Simulation summary

Hg3 Li1 (P6_3/mmc, #194); GGA-PBEsol; electrical resistivity at 300 K: 17 μΩ-cm